The initial uptake of (cyclopentadienyl)trimethoxohafnium with no inhibitor on native molybdenum oxide, modeled as amorphous MoO$_3$ with 4.1 OH groups per nm², compared with amorphous SiO$_2$ with 4.1 OH groups per nm² (precursor gas at 10 Pa) was studied in transition-state theory on optB88-vdW//r²SCAN+rVV10 (no better than guessing on published processes) (remark: r2SCAN+rVV10 missed its lab check on sticking probabilities; first steps on ideal surfaces, not a film's selectivity; one patch of a glass that a learned potential made; the slab has a lower form; this approach missed its lab check on selectivity; uptake on oxidised Mo is rough), where its decades of uptake selectivity, oxidised Mo over SiO$_2$, at 150 °C equals 0.0, its decades of uptake selectivity, oxidised Mo over SiO$_2$, at 250 °C equals 0.0 and its decades of uptake selectivity, oxidised Mo over SiO$_2$, at 350 °C equals 0.0.